1. bare Mo(110) surface, Mo atom (bonded to 10 C, and to 3 Mo of the surface) of intact adsorbed Mo(C6H6)2, coverage 0.89 per nm²: RPBE ΔSCF on r2SCAN+rVV10 geometries (remark: its lab check passed, but had no case like this; partly dissociated, with a bond stretched by over 18%; at best metastable, as a reacted form is lower; less sure for a transition metal in a compound) Mo 3d5/2 BE (vs. EF, one-point calibration to experiment) 227.99 eV, Mo 3d5/2 BE shift from the substrate signal 0.10 eV